With scalar-relativistic r2SCAN, we obtain for an isolated pair of neutral Co and Te atoms (lowest electronic state found, spin-unrestricted) a ⟨S^2⟩ at 1.3 Å separation of 3.75, a ⟨S^2⟩ at 1.4 Å separation of 3.76, a ⟨S^2⟩ at 1.5 Å separation of 3.77, a ⟨S^2⟩ at 1.6 Å separation of 3.77, a ⟨S^2⟩ at 1.8 Å separation of 3.77 and a ⟨S^2⟩ at 2 Å separation of 3.77.